Formula, Method, Remark, Result
largely disordered CaPd electrode on a-Al2O3, r2SCAN with HSE06 band edges, a learned potential made the glass; doubtful, Schottky barrier height for holes 4.926 eV
a-Si0.7Nb0.3O1.84N0.2/4H-SiC insulator-semiconductor interface, r2SCAN with hybrid band edges, a learned potential made the glass, valence-edge offset (barrier for holes) 2.217 eV
largely disordered Pb3Ca electrode on a-ZrO2, r2SCAN with HSE06 band edges, a learned potential made the glass; doubtful, Schottky barrier height for holes 4.261 eV
a-Al0.5B0.5O0.33N0.78/GaN insulator-semiconductor interface, r2SCAN with hybrid band edges, a learned potential made the glass, valence-edge offset (barrier for holes) -0.454 eV
RhSc on amorphous ZrO2, r2SCAN with HSE06 band edges, a learned potential made the glass; doubtful, Schottky barrier height for holes 4.195 eV
"crystalline Al3Mo electrode on a-ZrO2, with 4.5 O/nm² at the interface", r2SCAN with HSE06 band edges, a learned potential made the glass; doubtful, Schottky barrier height for holes 4.252 eV
a-Ta0.9Sc0.1O2.06N0.23/GaN insulator-semiconductor interface, r2SCAN with hybrid band edges, a learned potential made the glass, valence-edge offset (barrier for holes) 0.587 eV
largely disordered Y3Zn on amorphous Al2O3 with 2 O/nm² between them, r2SCAN with HSE06 band edges, a learned potential made the glass; doubtful, Schottky barrier height for holes 5.066 eV
"crystalline Hf3Ti electrode on a-HfO2, with 7 O/nm² at the interface", r2SCAN with HSE06 band edges, a learned potential made the glass; doubtful, Schottky barrier height for holes 4.344 eV
Co3Ta electrode on a-HfO2, r2SCAN with HSE06 band edges, a learned potential made the glass; doubtful, Schottky barrier height for holes 3.842 eV
"largely disordered AlBe electrode on a-Al2O3, with 4.5 O/nm² at the interface", r2SCAN with HSE06 band edges, a learned potential made the glass; doubtful, Schottky barrier height for holes 5.256 eV
Ru3Sr electrode on a-HfO2, r2SCAN with HSE06 band edges, a learned potential made the glass; doubtful, Schottky barrier height for holes 4.626 eV
Ni3Al electrode on a-Al2O3, r2SCAN with HSE06 band edges, a learned potential made the glass; doubtful, Schottky barrier height for holes 4.12 eV
a-Ti0.9Ta0.1O2.05/GaN insulator-semiconductor interface, r2SCAN with hybrid band edges, a learned potential made the glass, valence-edge offset (barrier for holes) 0.954 eV
Sc3Os electrode on a-ZrO2, r2SCAN with HSE06 band edges, a learned potential made the glass; doubtful, Schottky barrier height for holes 4.347 eV
Sr3Ta electrode on a-HfO2, r2SCAN with HSE06 band edges, a learned potential made the glass; doubtful, Schottky barrier height for holes 4.569 eV
crystalline Ta3NbC4 electrode on a-HfO2, r2SCAN with HSE06 band edges, a learned potential made the glass; doubtful, Schottky barrier height for holes 3.886 eV
NbC (100)–BiOCl monolayer interface, r2SCAN+rVV10 with HSE06 band edges, "this method failed a lab check: a barrier's change between two contacts, against spectra", Schottky barrier height for holes 3.96 eV
amorphous Y0.8Sr0.2O1.02N0.25 on GaN, r2SCAN with hybrid band edges, a learned potential made the glass, valence-edge offset (barrier for holes) -0.244 eV
"crystalline MoWN2 electrode on a-HfSiO4, with 7 O/nm² at the interface", r2SCAN with HSE06 band edges, a learned potential made the glass; doubtful, Schottky barrier height for holes 3.998 eV
crystalline Nb3Os electrode on a-ZrO2, r2SCAN with HSE06 band edges, a learned potential made the glass; doubtful, Schottky barrier height for holes 4.019 eV
"crystalline Mo3Pt electrode on a-ZrO2, with 7 O/nm² at the interface", r2SCAN with HSE06 band edges, a learned potential made the glass; doubtful, Schottky barrier height for holes 3.291 eV
"largely disordered Mg electrode on a-Al2O3, with 4.5 O/nm² at the interface", r2SCAN with HSE06 band edges, a learned potential made the glass; doubtful, Schottky barrier height for holes 5.289 eV
crystalline TaTi electrode on a-HfO2, r2SCAN with HSE06 band edges, a learned potential made the glass; doubtful, Schottky barrier height for holes 4.337 eV